First-principles data

elementary step CHCHCH* + * → C₂H₂* + CH* on Ni(111) by harmonic transition-state theory on optB88-vdW//rev-vdW-DF2 (remark: the same calculation in rev-vdW-DF2 missed its lab check on barriers; the saddle has no imaginary mode on a rigid slab; the barrier may be too low, as DFT didn't follow the whole path) -> log10 of the forward rate coefficient in s⁻¹ at 200 °C 4.5, log10 of the forward rate coefficient in s⁻¹ at 300 °C 6.0, log10 of the forward rate coefficient in s⁻¹ at 400 °C 7.0, log10 of the backward rate constant in site⁻¹ s⁻¹ at 300 °C and unit coverages 3.5
one Fe atom on free-standing monolayer 1T-ZrS2 with two S vacancies, one in each face and as close as they can be, where it lands by r²SCAN+rVV10 (remark: the spin state depends on the k-mesh) -> site-projected moment of Fe (Hirshfeld scheme) 2.50 Bohr magnetons, total spin magnetic moment 0 Bohr magnetons
beta-Ga2O3 [C2/m], N on O's site next to a vacancy of O, charge +2, spin 1/2, on the O site with 4 Ga at a mean 2.01 Å and the O site with 3 Ga at a mean 1.87 Å, about C1 symmetry, nucleus: Ga with 3 O at 1.84 to 1.87 Å and 1 N at 1.89 Å, 1.89 Å from the atom with the most spin by PBEsol on HSE06 geometries -> CQ(⁶⁹Ga) 13.3 MHz, net spin within the atom's Voronoi cell 0.001 electrons
amorphous Si3N4 with 4.3 NH2 and 4.3 NH per nm², reaction Mo(PhEt)2 → Mo(PhEt)* + PhEt (Mo(PhEt)2 = bis(ethylbenzene)molybdenum) at a full inhibitor layer of acetylacetone (enol) (bound by Hacac + NH2* → C5H7O2* + NH3; 3.4 per nm²), less one molecule per cell,, 1.16 nm² cell, gas at 10 Pa by transition-state theory on optB88-vdW//r²SCAN+rVV10 (remark: not checked against measurements; crowded by its periodic images; from a constrained structure, not a true saddle; its edge-sharing tetrahedra may be unusually reactive; one patch of a glass that a learned potential made; the slab has a lower form; the true top may be higher; with estimated vibrations) -> log10 of the rate constant from the adsorbed state in s⁻¹ at 250 °C -21.7
amorphous SiBCN with 8% H (modelled as Si28B24N54C8H10), reaction Si-C + H2O → Si-OH + H-C of one molecule with one Si-C bond, mean over 3 typical bonds by rev-vdW-DF2 on r²SCAN+rVV10 geometries (remark: barely checked against measurements; the glass is a bond-switching model; this glass's gap and easiest reactions may be those of defects; probably about 0.2 eV too low, to judge by coupled cluster on molecules; many such bonds gave no path; at some sites the attacked bond doesn't fully break) -> ETS (vs. free gas + empty glass) 2.81 eV, ΔE‡ relative to the molecule's lowest minimum beside the bond 1.82 eV
loss of one H atom from adsorbed CH₃C(CH)CH₂ to the surface, forming CH₃C(C)CH₂* and H*, on Al-terminated Al₃Ta(110) by harmonic transition-state theory on RPBE//rev-vdW-DF2 -> log10 of the forward rate coefficient in s⁻¹ at 200 °C 4.4, log10 of the forward rate coefficient in s⁻¹ at 300 °C 5.9, log10 of the forward rate coefficient in s⁻¹ at 400 °C 7.0, log10 of the backward rate constant in site⁻¹ s⁻¹ at 300 °C and unit coverages 10.8
zinc blende AsGa [#216], C_Ga center, neutral, 1 unpaired electron, 1e20 defects/cm³ by HSE06 (partly with r²SCAN force constants) + T-matrix and Boltzmann transport (remark: the same calculation in r2SCAN missed its lab check; leaves out scattering by the defect's spin or reorientation; the change in the bonds probably reaches beyond the atoms calculated; from a small supercell, whose images affect the defect strongly) -> mean defect-induced phonon scattering rate at 0.5 THz 0.047 ns⁻¹, mean defect-induced phonon scattering rate at 1 THz 0.89 ns⁻¹, mean defect-induced phonon scattering rate at 1.5 THz 6.5 ns⁻¹, mean defect-induced phonon scattering rate at 2 THz 30 ns⁻¹, mean defect-induced phonon scattering rate at 3 THz 64 ns⁻¹, mean defect-induced phonon scattering rate at 4 THz 32 ns⁻¹
single Ta atom adsorbed on the pristine β-Mo₂N(001) surface by rev-vdW-DF2 (remark: the adatom is metastable, as it's lower once it enters or rearranges the surface) -> nearest-neighbor Mo distance at the lowest-energy site 2.57 Å, adatom height at the lowest-energy site, relative to the outermost atom of the clean surface 1.22 Å, Bader charge in the ground-state adsorption site 0.27 e, magnitude of the Hirshfeld atomic spin population N↑ − N↓ of the adatom at the minimum-energy site 0.00 Bohr magnetons